Calculated properties

formula; symmetry; functional; birefringence; RI
LiRaLaCl6; P3; r²SCAN, of the electrons alone, at long wavelengths; 0.040; 1.817
Bi2SeS2; R-3m; r²SCAN, of the electrons alone; 0.994; 3.552